{"compound": "BaLa2ZnO5", "space_group": "I4/mcm, no. 140", "system": "Au_Zn defect, 1 in 4", "method": "PBEsol+D3(BJ)", "remark": "doubtful: it includes the strain energy of another functional's geometry", "energy of substitution [eV]": 4.58}
{"compound": "SrRh2As2", "space_group": "I4/mmm", "system": "(100) surface, 4.0 Å film", "method": "r2SCAN+SOC", "work function Φ [eV]": 4.55}